PBEsol gives NbGaSr₂O₆ (I4/m, tetragonal) (remark: doubtful) an effective mass of electrons of 1.55 m_e. r2SCAN gives ZnMg₄S₂Se₃ (Imm2, orthorhombic) an effective mass of electrons of 0.22 m_e. LDA gives TiSi₃C₄ (P3m1, trigonal) an effective mass of electrons of 0.99 m_e. r2SCAN+D3(BJ)-ATM predicts that ZnHg₂MgSe₄ (R3m, rhombohedral) has an effective mass of electrons of 0.06 m_e. AM05 predicts that Cu2CaSnSSe3 (Cm) has an effective mass of electrons of 0.13 m_e. PBEsol gives Cs2Rb2TlBr5 (C2) (remark: doubtful) an effective mass of electrons of 0.66 m_e. PBEsol predicts that KCs₄F₅ (I4, tetragonal) has an effective mass of electrons of 0.42 m_e. PBEsol predicts that SrLi₄As₂ (R-3m, rhombohedral) has an effective mass of electrons of 0.38 m_e.